{"formula": "monoclinic AlTaO4", "sg": "C2/c", "xc": "PBEsol", "⟨d⟩ from the Al site to its 8 NNs [Å]": 2.190}